Calculated properties

Q: What does mBEEF give for FeGeMn in Pmmn, no. 59 (remark: doubtful: it includes the strain energy of another functional's geometry)?
A: The E_form is -0.20 eV/atom.

Task: estimate the mTASK result for LiMnO4 in Cmcm, no. 63.
Answer: calculated largest eigenvalue gap in the neighborhood of the Fermi level 2.113 eV and calculated energy gap between occupied and unoccupied states 2.113 eV

Task: estimate the PBEsol result for Na substituting for Mg (site 1 of 3) in wadsleyite (Mg2SiO4) in Imma (1 in 8).
Answer: energy of substitution 4.49 eV

Q: What does PBEsol give for copper on the platinum site (Cu_{Pt}) in AuLa2PtZn4 in Amm2, no. 38 (1 out of 4)?
A: The energy of substitution is 1.59 eV.

Q: What does PBEsol give for a neutral vacancy on the tellurium sublattice (V_{Te}) in NpSbTe in P4/nmm, no. 129 (24-atom host supercell)?
A: The average nearest-neighbor outward relaxation at the defect site is 0.040 Å and the maximum host-atom displacement is 0.072 Å.

Task: estimate the PET-OMat-S (machine-learned potential) result for a neutral Y-on-Ca antisite in CaYNi2As2 in P63/mmc (36-atom cell, from the pure elements).
Answer: defect formation energy -0.61 eV

Task: estimate the HSE06 result for lithium on the copper site (Li_{Cu}) in CuH2O6Se2 in P2_1/c, no. 14 (1 out of 4) (remark: not the ground state).
Answer: calculated energy gap between occupied and unoccupied states 0.000 eV, net spin magnetisation per cell 2 μ_B and maximum site-projected spin moment 0.751 μ_B

Q: What does r2SCAN give for AuPt3 in Pm-3m, no. 221?
A: The electronic DOS in a window of about ±0.4 eV centered on the Fermi energy is 1.015 states/eV per atom, the G_H is 54.44 GPa, the E_Hill is 151.8 GPa, the Poisson's ratio (Voigt–Reuss–Hill average) is 0.394, the polycrystalline P-wave velocity is 3.903 km/s and the shear sound speed (polycrystalline) is 1.629 km/s.

Q: What does GAM give for Y3RhNi in P21/m (remark: doubtful: it includes the strain energy of another functional's geometry)?
A: The E_form is -0.28 eV/atom.

Task: estimate the TASK result for Hf4Sc3Zr4(110) in Immm, no. 71 (film 7.7 angstroms in thickness).
Answer: electron work function 3.99 eV

Task: estimate the r2SCAN result for Cu3Au-type Ni3Pt(311) (film 5.4 angstroms in thickness).
Answer: surface formation energy 2.30 J m-2

Task: estimate the r2SCAN result for KBaSb in F-43m.
Answer: lattice parameter a 8.247 Å

Task: estimate the PBEsol result for AuNi3Zn2(101) in P4/mmm, no. 123 (film 8.0 angstroms in thickness).
Answer: surface formation energy 1.88 J m-2

Task: estimate the r2SCAN+D3(BJ) result for Br substituting for Se (site 2 of 2) in InGa5Se2S4 in Cm (1 in 6).
Answer: energy of substitution 1.52 eV

Q: What does r2SCAN give for BaS3Te(001) in Pnma, no. 62 (film 16.5 angstroms in thickness)?
A: The calculated band-gap energy is 2.25 eV.

Task: estimate the PET-OMat-S (machine-learned potential) result for B4CrMo3 in Cm, no. 8.
Answer: bulk elastic modulus 286 GPa